Relaxed structures from a DFT study of Ti on C's site at the 90° Shockley partial in C (Fd-3m)

They can include metastable forms and reference structures, such as a clean host or a free molecule. Learned potentials proposed many of the starting structures, and made any amorphous part.

The defect in the dipole's cell (C575Ti, charge +1, net moment 1 μB), relaxed in r2SCAN:
576
Lattice="12.3639 -12.4029 0.0097 13.8274 12.4029 -0.0127 0 0 10.0687" pbc="T T T"
C 12.922 -10.568 0.016
C 14.334 -10.039 0.017
C 9.923 -8.504 0.006
C 14.276 -8.497 0.012
C 11.369 -7.985 0.008
C 15.699 -7.968 0.008
C 11.343 -6.433 0.007
C 15.683 -6.445 0.007
C 12.799 -5.925 0.007
C 12.816 -4.381 0.006
C 17.134 -4.431 0.004
C 18.581 -3.952 0.012
C 14.279 -3.881 0.005
C 9.899 -3.835 0.003
C 18.601 -2.442 0.01
C 22.807 -2.405 0.007
C 9.96 -2.284 0.006
C 14.345 -2.338 0.002
C 2.355 -1.813 0.016
C 11.476 -1.789 0.006
C 2.192 -0.247 0.034
C 11.629 -0.245 0.017
C 0.702 0.265 0.019
C 4.979 0.316 0.046
C 13.116 0.258 0.003
C 13.258 1.803 0.004
C 4.833 1.889 0.007
C 8.999 1.928 0.018
C 14.751 2.309 -0.001
C 23.819 2.345 -0.004
C 10.433 2.375 0.006
C 10.488 3.9 0.005
C 14.822 3.856 0
C 11.935 4.394 0.003
C 16.309 4.362 -0.002
C 7.636 5.941 -0.001
C 11.955 5.926 0.004
C 16.321 5.922 -0.001
C 9.076 6.436 0.014
C 13.4 6.44 0.001
C 17.79 6.451 -0.003
C 9.068 7.949 0.025
C 13.38 7.983 0.001
C 17.766 8.015 -0.005
C 10.491 8.47 0.004
C 14.818 8.506 -0.001
C 14.751 10.053 0
C 11.84 10.551 -0.004
C 20.041 -1.96 0.058
C 20.224 -0.5 0.137
C 8.776 0.446 0.173
C 7.273 0.457 0.842
C 6.947 1.942 1.139
C 7.664 -3.806 1.231
C 7.673 -2.228 1.202
C 9.264 -1.737 1.248
C 17.984 -0.467 1.205
C 21.899 -0.399 1.155
C 15.297 0.231 1.239
C 20.129 2.038 1.231
C 16.993 2.266 1.243
C 21.609 2.351 1.25
C 8.328 2.473 1.248
C 5.481 4.452 1.231
C 10.75 -10.578 1.27
C 12.175 -10.049 1.273
C 12.109 -8.502 1.269
C 16.423 -8.475 1.261
C 9.178 -7.977 1.266
C 13.543 -7.984 1.269
C 9.147 -6.42 1.262
C 13.522 -6.445 1.267
C 17.838 -6.447 1.255
C 19.282 -5.963 1.266
C 6.184 -5.924 1.264
C 10.612 -5.91 1.266
C 14.964 -5.937 1.265
C 19.281 -4.463 1.278
C 10.622 -4.356 1.265
C 14.98 -4.409 1.264
C 6.17 -4.338 1.256
C 20.705 -3.953 1.315
C 12.103 -3.858 1.266
C 16.424 -3.923 1.263
C 16.473 -2.403 1.257
C 20.691 -2.438 1.338
C 3.126 -2.32 1.274
C 12.169 -2.314 1.267
C 17.912 -1.948 1.259
C 22.086 -1.909 1.269
C 4.586 -1.76 1.282
C 13.657 -1.813 1.262
C 13.796 -0.269 1.257
C 4.434 -0.2 1.343
C 9.516 -0.189 1.311
C 2.888 0.292 1.305
C 10.974 0.282 1.282
C 24.731 0.253 1.254
C 11.104 1.83 1.268
C 15.454 1.775 1.251
C 2.711 1.853 1.269
C 12.57 2.327 1.264
C 4.099 2.4 1.259
C 17.043 3.834 1.253
C 12.64 3.87 1.261
C 21.555 3.906 1.253
C 8.347 3.957 1.258
C 9.786 4.424 1.263
C 14.107 4.377 1.259
C 18.537 4.355 1.257
C 9.798 5.936 1.268
C 14.127 5.924 1.259
C 18.537 5.936 1.257
C 11.234 6.441 1.263
C 15.587 6.441 1.257
C 11.218 7.97 1.263
C 15.564 7.995 1.257
C 12.643 8.495 1.259
C 17.018 8.53 1.256
C 12.58 10.038 1.255
C 13.995 10.569 1.256
C 13.848 12.139 1.257
Ti 19.702 0.295 1.746
C 7.37 -0.158 2.316
C 7.02 -1.695 2.45
C 6.206 2.466 2.435
C 12.924 -10.568 2.532
C 14.335 -10.037 2.534
C 9.918 -8.508 2.527
C 14.276 -8.498 2.529
C 11.367 -7.988 2.528
C 15.699 -7.975 2.525
C 15.682 -6.452 2.524
C 6.928 -6.441 2.526
C 11.342 -6.435 2.526
C 17.118 -5.952 2.519
C 8.401 -5.906 2.519
C 12.798 -5.927 2.526
C 12.815 -4.383 2.525
C 17.124 -4.447 2.526
C 8.399 -4.328 2.51
C 18.564 -3.982 2.534
C 14.277 -3.884 2.523
C 5.432 -3.813 2.521
C 9.893 -3.829 2.525
C 22.81 -2.398 2.531
C 9.944 -2.274 2.53
C 14.342 -2.342 2.521
C 5.388 -2.217 2.514
C 15.804 -1.858 2.517
C 2.347 -1.816 2.528
C 11.47 -1.785 2.531
C 15.935 -0.308 2.507
C 24.042 -0.286 2.497
C 2.186 -0.246 2.539
C 11.622 -0.244 2.545
C 17.422 0.14 2.474
C 22.499 0.222 2.472
C 0.707 0.265 2.523
C 13.119 0.258 2.529
C 17.676 1.715 2.503
C 13.261 1.803 2.521
C 22.357 1.799 2.508
C 4.808 1.939 2.526
C 8.968 1.877 2.516
C 14.756 2.307 2.513
C 19.331 2.285 2.545
C 23.81 2.337 2.514
C 10.418 2.353 2.523
C 10.48 3.89 2.52
C 14.825 3.855 2.514
C 19.283 3.855 2.539
C 6.202 3.961 2.472
C 7.632 4.45 2.509
C 11.932 4.388 2.519
C 16.313 4.36 2.512
C 20.782 4.386 2.521
C 7.637 5.949 2.52
C 11.953 5.923 2.519
C 16.325 5.925 2.513
C 9.078 6.437 2.529
C 13.399 6.438 2.517
C 17.798 6.455 2.515
C 9.071 7.946 2.544
C 13.378 7.981 2.516
C 17.777 8.031 2.512
C 10.492 8.472 2.524
C 14.816 8.504 2.514
C 14.748 10.051 2.513
C 11.84 10.552 2.511
C 18.559 -2.505 2.55
C 8.823 0.318 2.553
C 19.931 -1.955 2.696
C 5.028 0.443 2.697
C 19.544 -0.611 3.37
C 6.52 0.452 3.376
C 18.094 -0.502 3.706
C 6.849 1.93 3.67
C 10.746 -10.583 3.787
C 12.174 -10.051 3.79
C 12.108 -8.505 3.788
C 16.422 -8.47 3.788
C 9.167 -7.998 3.787
C 13.543 -7.986 3.787
C 9.14 -6.433 3.781
C 13.521 -6.446 3.785
C 17.841 -6.449 3.776
C 19.283 -5.961 3.79
C 6.181 -5.927 3.783
C 10.608 -5.917 3.783
C 14.963 -5.939 3.784
C 19.287 -4.461 3.802
C 10.62 -4.361 3.782
C 14.978 -4.411 3.784
C 6.169 -4.342 3.778
C 20.723 -3.974 3.826
C 12.102 -3.861 3.783
C 16.42 -3.927 3.785
C 7.658 -3.808 3.768
C 16.459 -2.41 3.789
C 3.116 -2.329 3.78
C 12.171 -2.316 3.784
C 7.665 -2.226 3.751
C 17.875 -1.984 3.792
C 22.087 -1.901 3.789
C 4.554 -1.761 3.778
C 13.658 -1.814 3.781
C 9.224 -1.738 3.808
C 13.797 -0.268 3.781
C 21.942 -0.328 3.766
C 4.285 -0.193 3.84
C 15.285 0.231 3.769
C 2.839 0.286 3.807
C 10.925 0.288 3.817
C 24.736 0.25 3.762
C 11.095 1.83 3.786
C 15.451 1.778 3.769
C 2.706 1.856 3.787
C 12.569 2.325 3.779
C 16.984 2.273 3.765
C 21.604 2.304 3.796
C 4.099 2.415 3.786
C 8.292 2.391 3.758
C 17.038 3.836 3.769
C 8.33 3.919 3.767
C 12.64 3.869 3.777
C 21.534 3.866 3.782
C 5.483 4.447 3.752
C 9.777 4.405 3.777
C 14.108 4.375 3.774
C 18.531 4.359 3.785
C 9.793 5.925 3.783
C 14.127 5.922 3.774
C 18.534 5.937 3.776
C 11.234 6.432 3.777
C 15.587 6.438 3.772
C 11.22 7.96 3.777
C 15.563 7.992 3.772
C 12.645 8.491 3.774
C 17.014 8.525 3.771
C 12.586 10.036 3.771
C 14 10.568 3.771
C 13.858 12.138 3.764
C 20.719 -2.476 3.875
C 9.37 -0.194 3.857
C 20.156 1.735 3.863
C 20.504 0.154 4.101
C 6.427 -0.178 4.83
C 9.915 -8.518 5.047
C 14.277 -8.496 5.047
C 11.364 -7.99 5.046
C 15.7 -7.967 5.044
C 6.921 -6.453 5.043
C 11.34 -6.438 5.043
C 15.685 -6.444 5.043
C 8.396 -5.919 5.036
C 12.797 -5.927 5.044
C 17.126 -5.941 5.038
C 12.814 -4.383 5.043
C 17.139 -4.425 5.045
C 8.4 -4.343 5.026
C 14.278 -3.881 5.042
C 5.4 -3.843 5.035
C 9.896 -3.839 5.039
C 22.825 -2.426 5.043
C 5.34 -2.289 5.027
C 9.958 -2.286 5.041
C 14.343 -2.337 5.042
C 2.356 -1.814 5.05
C 11.475 -1.79 5.04
C 15.808 -1.849 5.039
C 6.795 -1.722 4.961
C 15.974 -0.301 5.012
C 24.088 -0.288 5.022
C 11.628 -0.245 5.05
C 17.507 0.17 4.985
C 22.643 0.187 5
C 13.114 0.257 5.037
C 17.697 1.726 5.005
C 13.259 1.803 5.036
C 22.379 1.766 5.046
C 4.833 1.889 5.041
C 14.753 2.309 5.031
C 23.815 2.334 5.041
C 6.207 2.446 4.967
C 10.433 2.375 5.039
C 19.27 3.821 5.041
C 6.198 3.949 5.001
C 10.489 3.899 5.038
C 14.823 3.855 5.032
C 7.632 4.437 5.024
C 11.936 4.393 5.036
C 16.308 4.359 5.03
C 20.76 4.36 5.036
C 7.638 5.937 5.033
C 11.956 5.925 5.036
C 16.321 5.92 5.031
C 9.08 6.427 5.047
C 13.401 6.439 5.033
C 17.789 6.448 5.033
C 13.381 7.981 5.033
C 17.766 8.013 5.03
C 10.5 8.457 5.036
C 14.819 8.505 5.032
C 14.753 10.052 5.033
C 11.853 10.541 5.029
C 12.924 -10.569 5.052
C 14.335 -10.039 5.052
C 18.589 -3.946 5.061
C 18.621 -2.424 5.078
C 2.193 -0.247 5.068
C 0.706 0.264 5.053
C 4.978 0.316 5.081
C 8.999 1.927 5.051
C 19.258 2.231 5.059
C 9.076 7.933 5.063
C 20.079 -1.955 5.178
C 8.776 0.446 5.207
C 20.443 -0.459 5.527
C 7.273 0.457 5.876
C 7.672 -2.229 6.236
C 21.911 -0.452 6.159
C 6.947 1.941 6.173
C 10.754 -10.584 6.305
C 12.177 -10.05 6.308
C 12.109 -8.504 6.304
C 16.424 -8.476 6.296
C 9.151 -8.02 6.302
C 13.544 -7.984 6.304
C 9.13 -6.443 6.297
C 13.523 -6.443 6.301
C 17.84 -6.45 6.29
C 19.284 -5.97 6.301
C 6.18 -5.93 6.299
C 10.603 -5.923 6.301
C 14.968 -5.932 6.3
C 19.289 -4.474 6.314
C 10.617 -4.363 6.3
C 14.986 -4.399 6.3
C 6.169 -4.341 6.29
C 12.099 -3.861 6.301
C 16.436 -3.906 6.3
C 7.661 -3.808 6.266
C 16.492 -2.37 6.298
C 3.126 -2.32 6.308
C 12.166 -2.315 6.302
C 22.12 -1.955 6.31
C 17.942 -1.899 6.308
C 4.586 -1.759 6.316
C 13.653 -1.813 6.298
C 9.262 -1.738 6.283
C 13.791 -0.267 6.291
C 18.082 -0.337 6.269
C 9.516 -0.189 6.345
C 15.284 0.234 6.277
C 24.742 0.246 6.288
C 2.888 0.291 6.34
C 10.973 0.282 6.316
C 11.105 1.831 6.302
C 15.45 1.779 6.286
C 2.712 1.853 6.304
C 21.544 2.224 6.301
C 12.571 2.328 6.298
C 16.981 2.272 6.285
C 4.1 2.399 6.294
C 8.329 2.471 6.282
C 17.036 3.833 6.288
C 21.498 3.826 6.291
C 12.64 3.87 6.295
C 8.348 3.954 6.292
C 18.531 4.345 6.298
C 9.788 4.42 6.296
C 14.107 4.377 6.292
C 5.481 4.45 6.265
C 9.802 5.928 6.302
C 14.127 5.923 6.292
C 18.534 5.931 6.291
C 11.238 6.436 6.297
C 15.587 6.439 6.291
C 11.224 7.962 6.298
C 15.564 7.994 6.291
C 12.647 8.491 6.293
C 17.017 8.53 6.29
C 12.588 10.032 6.29
C 13.999 10.566 6.291
C 13.853 12.137 6.292
C 20.721 -3.986 6.351
C 20.72 -2.494 6.396
C 4.433 -0.2 6.378
C 19.904 1.7 6.36
C 19.536 0.15 6.506
C 7.37 -0.158 7.35
C 8.396 -4.333 7.543
C 5.387 -2.217 7.547
C 7.02 -1.695 7.484
C 15.936 -0.293 7.536
C 24.041 -0.291 7.524
C 17.396 0.177 7.51
C 22.512 0.2 7.488
C 22.35 1.768 7.533
C 23.805 2.327 7.542
C 6.206 2.465 7.469
C 6.202 3.959 7.507
C 7.633 4.446 7.543
C 16.309 4.362 7.549
C 16.323 5.926 7.548
C 17.795 6.458 7.547
C 17.776 8.032 7.545
C 14.749 10.05 7.549
C 11.849 10.545 7.548
C 12.926 -10.568 7.566
C 14.336 -10.037 7.569
C 9.911 -8.521 7.557
C 14.277 -8.497 7.562
C 11.363 -7.992 7.559
C 15.7 -7.974 7.559
C 6.921 -6.453 7.555
C 15.684 -6.45 7.557
C 11.339 -6.439 7.558
C 8.394 -5.915 7.551
C 12.797 -5.927 7.559
C 17.12 -5.95 7.552
C 12.816 -4.383 7.558
C 17.131 -4.441 7.557
C 18.57 -3.979 7.561
C 14.279 -3.88 7.557
C 5.431 -3.812 7.554
C 9.89 -3.832 7.558
C 18.585 -2.496 7.568
C 22.826 -2.411 7.569
C 9.942 -2.275 7.563
C 14.345 -2.338 7.554
C 2.347 -1.816 7.564
C 11.468 -1.786 7.565
C 15.807 -1.844 7.55
C 2.185 -0.247 7.575
C 11.62 -0.243 7.579
C 0.707 0.264 7.56
C 8.823 0.318 7.587
C 13.115 0.259 7.563
C 17.663 1.733 7.566
C 13.26 1.804 7.556
C 4.808 1.938 7.56
C 8.968 1.876 7.551
C 19.255 2.245 7.6
C 14.754 2.31 7.55
C 10.419 2.352 7.558
C 19.266 3.827 7.571
C 10.48 3.889 7.556
C 14.823 3.857 7.55
C 11.933 4.387 7.555
C 20.76 4.36 7.55
C 7.639 5.942 7.555
C 11.954 5.922 7.555
C 9.083 6.426 7.565
C 13.4 6.437 7.553
C 9.08 7.926 7.579
C 13.38 7.98 7.552
C 10.499 8.461 7.563
C 14.816 8.504 7.55
C 19.968 -1.966 7.667
C 5.027 0.443 7.732
C 19.64 -0.472 7.923
C 6.52 0.451 8.411
C 18.131 -0.468 8.642
C 6.849 1.929 8.705
C 10.745 -10.582 8.816
C 12.174 -10.052 8.821
C 12.108 -8.504 8.819
C 16.422 -8.471 8.822
C 9.166 -7.996 8.814
C 13.543 -7.985 8.82
C 17.841 -6.45 8.808
C 9.141 -6.431 8.811
C 13.522 -6.445 8.818
C 19.283 -5.963 8.82
C 6.181 -5.924 8.812
C 10.608 -5.916 8.815
C 14.965 -5.936 8.816
C 19.286 -4.465 8.827
C 10.621 -4.361 8.814
C 14.982 -4.406 8.815
C 6.169 -4.341 8.809
C 20.722 -3.976 8.844
C 12.103 -3.86 8.816
C 16.427 -3.918 8.812
C 7.658 -3.807 8.8
C 16.476 -2.394 8.808
C 3.116 -2.329 8.815
C 12.171 -2.316 8.817
C 7.665 -2.225 8.784
C 17.908 -1.953 8.794
C 22.083 -1.896 8.814
C 4.554 -1.761 8.812
C 13.658 -1.812 8.813
C 9.224 -1.738 8.842
C 13.796 -0.266 8.814
C 21.945 -0.316 8.772
C 15.28 0.236 8.799
C 2.838 0.285 8.842
C 24.725 0.251 8.797
C 20.142 1.744 8.848
C 11.095 1.831 8.822
C 15.447 1.782 8.812
C 2.706 1.856 8.821
C 12.568 2.326 8.815
C 16.977 2.28 8.812
C 21.597 2.309 8.807
C 4.099 2.415 8.821
C 8.292 2.391 8.793
C 17.034 3.842 8.81
C 8.33 3.919 8.802
C 12.639 3.869 8.813
C 21.534 3.868 8.803
C 5.483 4.447 8.786
C 9.777 4.405 8.815
C 14.107 4.376 8.81
C 18.527 4.373 8.808
C 9.794 5.924 8.821
C 14.126 5.923 8.81
C 18.531 5.943 8.804
C 11.234 6.433 8.816
C 15.586 6.439 8.808
C 11.22 7.961 8.817
C 15.562 7.992 8.807
C 12.644 8.493 8.812
C 17.013 8.526 8.805
C 12.585 10.038 8.809
C 13.999 10.569 8.809
C 13.852 12.138 8.802
C 20.708 -2.48 8.864
C 4.285 -0.193 8.875
C 9.37 -0.194 8.891
C 20.487 0.174 8.927
C 10.925 0.289 8.852
C 6.427 -0.178 9.865
C 6.795 -1.721 9.995
C 15.973 -0.303 10.029
C 17.536 0.159 9.995
C 22.601 0.219 10.037
C 6.207 2.446 10.002
C 19.275 3.863 10.049
C 6.198 3.95 10.035
C 6.928 -6.438 10.07
C 8.402 -5.908 10.067
C 17.124 -5.943 10.069
C 8.403 -4.337 10.058
C 5.4 -3.842 10.069
C 5.34 -2.289 10.061
C 15.813 -1.852 10.062
C 24.067 -0.278 10.061
C 17.716 1.723 10.052
C 22.385 1.802 10.063
C 19.321 2.29 10.061
C 7.632 4.439 10.058
C 20.777 4.392 10.059
